In<sub>6</sub>PAs<sub>5</sub> [R3], neutral arsenic-site vacancy (site 3 of 3), 48-atom cell, μ<sub>i</sub> = μ<sub>i</sub>(pure element) by PBEsol (remark: doubtful) -> formation energy 2.49 eV
Cs4Au2AsP [Amm2] by r2SCAN -> bulk modulus 19 GPa
Y2Au2Pb, (100) film, about 8 Å thick, with Cu for the outermost Au by HSE06 -> calculated band gap 0.00 eV
Cu<sub>2</sub>HgSnSe<sub>2</sub>Te<sub>2</sub> [C2] by PBEsol -> density of states within about 0.4 eV of the Fermi level 0.154 states/eV per atom, shear modulus (Hill average) 19.97 GPa, Young's modulus (Hill average) 53.59 GPa, Poisson's ratio (Hill average) 0.342
Pt3Al [Pm-3m], Sn substituting for Pt, 1 in 24 by AM05 -> density of states within about 0.4 eV of the Fermi level 0.448 states/eV per atom
Sc4Ag2CuAl [R-3m] by LDA (remark: doubtful: it includes the strain energy of another functional's geometry) -> formation energy -0.35 eV per atom
Mg5LaY2 [I4/mmm], (100) surface, 13.2 Å film by PET-OMAD-S (machine-learned potential) -> surface energy 0.79 J/m²
ordered AlP<sub>0.875</sub>As<sub>0.125</sub> [Amm2], lead incorporated on the aluminum sublattice (site 6 of 6), 1 of 16 replaced by r²SCAN+rVV10 -> substitution energy 2.59 eV
Pd<sub>2</sub>AgSn [P4/mmm], neutral palladium-on-tin antisite, 32-atom cell, μ<sub>i</sub> = μ<sub>i</sub>(pure element) by HSE06 (remark: doubtful: it includes the strain energy of another functional's geometry) -> formation energy 0.18 eV
SnGe<sub>8</sub>Si<sub>3</sub> [Pm], neutral germanium-site vacancy (site 5 of 8), 24-atom cell, μ<sub>i</sub> = μ<sub>i</sub>(pure element) by PET-MAD-S 1.6 (machine-learned potential) (remark: doubtful: a label or description may not fit the structure that was computed) -> formation energy 1.68 eV
SrCaAuSi<sub>3</sub> [Fmmm], neutral calcium-site vacancy, 24-atom cell, μ<sub>i</sub> = μ<sub>i</sub>(pure element) by HSE06 (remark: doubtful: it includes the strain energy of another functional's geometry) -> formation energy 3.44 eV
Ta<sub>3</sub>B<sub>4</sub> [Immm], indium incorporated on the tantalum sublattice (7-fold site), 1 of 15 replaced by MACE-MPA-0 (machine-learned potential) -> substitution energy 4.27 eV
Ba<sub>2</sub>Pt<sub>5</sub>Ga<sub>4</sub> [Fmmm] by r2SCAN -> lattice constant a 5.773 Å, lattice constant b 10.29 Å, lattice constant c 15.30 Å
Hf2S3Se [Pm], sheet, 1 layer by GW (G0W0 from r²SCAN) -> calculated band gap 2.47 eV
scheelite-type SrWO<sub>4</sub> by DD-PBE0 -> calculated widest gap near the Fermi level 7.289 eV, calculated gap between filled and empty levels 7.289 eV
ZrSnS<sub>2</sub>Se<sub>2</sub> [Cm], neutral interstitial sulfur, 24-atom cell, μ<sub>i</sub> = μ<sub>i</sub>(pure element) by PET-OMAD-S (machine-learned potential) -> formation energy 0.22 eV